Q: What does HSE give for arsenic vacancy (V_As) in the vicinity of the HfO2/GaAs(110) interface (3.1 Å into the GaAs from interface 1, the upper (110) face of GaAs against HfO2, at a site bonded to 4 Ga) (remark: one site in one model; one charge is only metastable; the defect moves or rebonds away from this site; this method missed its lab check)?
A: The defect level above the GaAs VBM for a change of charge from -1 to -2 with atoms frozen in the initial-state geometry is 1.62 eV, the lattice relaxation energy following the vertical -1 → -2 transition is 0.26 eV, the defect level above the GaAs VBM for a change of charge from -2 to -1 with atoms frozen in the initial-state geometry is 1.11 eV, the lattice relaxation energy following the vertical -2 → -1 transition is 0.26 eV and the mass-weighted structural difference between the equilibrium geometries in charge states -1 and -2 is 3.3 amu^½ Å.

Q: What does r²SCAN give for O-site N complexed with Zr-site Nb in m-ZrO2 (in its lowest form at each charge) (remark: the pair may not be bound; not checked against measurements)?
A: The ΔV_rel (q = -2, E_F = E_V) is 5.9 Å³ and the ΔV_rel (q = -2, E_F = E_C) is 5.7 Å³.

Task: estimate the HSE06 on r2SCAN geometries result for an In atom (bonded to 6 O; 2.73 Å from the defect) at an O vacancy holding two H (charge +2; as one H on metal and a hydroxyl; the missing O was bonded to 2 In and 1 Zn; nearest metals Zn at 1.9 Å, In at 2.3 Å, In at 2.5 Å, Zn at 2.7 Å and In at 3.4 Å) in non-crystalline In-Zn oxide of metal composition In:Zn = 5:1 (remark: such values missed their lab check, which had only other elements; a learned potential made the glass).
Answer: quadrupole coupling constant C_Q of ¹¹⁵In 210 MHz

Q: What does r2SCAN + Landauer transport give for the P-decorated Σ9 (114)[1-10] symmetric tilt grain boundary in bcc W (interstitial, 1.17 solute atoms per nm²) (remark: this method missed its lab check on pure metals' clean boundaries; may not be converged)?
A: The change in specific resistance relative to the clean grain boundary is 0.1 fΩ m², the RA is 1.42 fΩ m², the mean electron reflection probability is 55.3 % and the conductance per area from the Landauer formula is 0.3886 ×10¹⁵ S/m².

Task: estimate the DD-RSH-CAM result for a Ti interstitial in C-type Dy2O3.
Answer: nearest-neighbour Ti–O distance, charge state +4 1.79 Å, nearest-neighbour Ti–O distance, charge state +3 1.98 Å, nearest-neighbour Ti–O distance, charge state +2 2.17 Å, nearest-neighbour Ti–O distance, charge state +1 2.25 Å, nearest-neighbour Ti–O distance, charge state 0 2.20 Å and nearest-neighbour Ti–O distance, charge state -2 2.16 Å

Q: What does G₀W₀@r2SCAN + r2SCAN relaxation energies give for P-site Cl in ordered In0.25Al0.75P [P-43m, No. 215] (an ordered alloy) (remark: the host's gap may be too narrow; not converged with the cell's size; not checked against measurements)?
A: The transition level ε(2+/0) measured from the VBM is 1.74 eV.

Task: estimate the r2SCAN-D4/SMD//B3LYP-D4 result for the aqueous cleavage of the Si-N bond of Si(NH2)3-NH2 (a cluster model of silicon nitride) by water (no further explicit waters, etchant at 1 mol/L, an alternative to the lowest path found, associative path) (remark: this method missed its lab check; ωB97M-V's Si-N barriers are far below those from measured etch rates).
Answer: maximum Gibbs energy rise from the reactants or any minimum to a later transition state at 25 °C 93.5 kJ/mol

Q: What does B3LYP-D4/C-PCM give for aqueous In-As scission with HF as the etching species (In(OH)2(H2O)-AsH2 cluster for InAs) (6 further explicit waters, etchant at 1 mol/L, a path on which the metal first binds the new group) (remark: this method missed its lab check; the metal has fewer neighbors than in many solids, so may react far more easily than its film; the metal may hold too few waters; ωB97M-V's barriers on metals are below measured ones)?
A: The Gibbs free energy increase at 25 °C between the two points that define the ωB97M-V barrier is 90.1 kJ/mol.